First-principles data

Sn3SbSe2 (Pnma, No. 62)
functional: r2SCAN+rVV10
density of states at the Fermi energy: 0.35 per eV per atom

ZrCoSi2 (Immm, No. 71)
functional: r2SCAN
density of states at the Fermi energy: 0.30 per eV per atom